Task: estimate the DFT-HSE06 result for monoclinic Li₂ZrO₃.
Answer: magnetic moment 0.0 μB per atom

Experiment gives Fe4N (Pm-3m) a saturation moment per atom of 1.78 μB (cubic, low temperature).
Q: What does DFT-PBE give for gamma′-Fe₄N?
A: The magnetic moment is 2.0 μB per atom.

Q: What does r2SCAN+U give for Ba1 Mo1 O3 in P4/mmm?
A: The magnetic moment is 0.0 μB per atom.

Q: What does DFT-r2SCAN give for Al1 Mg1 Ni1 Sc1 in C2/m?
A: The magnetic moment is 0.0 μB per atom.

Task: estimate the DFT-HSE06 result for Mg2TiO4 in Imma.
Answer: magnetic moment 0.0 μB per atom

Task: estimate the DFT-r2SCAN result for Y2Cu4P5 in I4/mmm.
Answer: magnetic moment 0.0 μB per atom

Q: What does DFT-r2SCAN give for Ag1 Hg1 Rb1 Te2 in I4̄m2?
A: The magnetic moment is 0.0 μB per atom.

Task: estimate the r2SCAN+rVV10 result for Sn1 Te1 Zr1 in P4/nmm.
Answer: magnetic moment 0.0 μB per atom

Task: estimate the DFT-r2SCAN result for Rh1 Sb2 in Pa3̄.
Answer: magnetic moment 0.0 μB per atom

Q: What does r2SCAN+rVV10 give for I10 Nb9 O18 in C2/m?
A: The magnetic moment is 0.0 μB per atom.

Q: What does r2SCAN+rVV10 give for Br4 Cl4 Mn3 in C2/m?
A: The magnetic moment is 0.3 μB per atom.

Q: What does DFT-HSE06 give for Bi1 F1 O4 S1 in C222₁?
A: The magnetic moment is 0.0 μB per atom.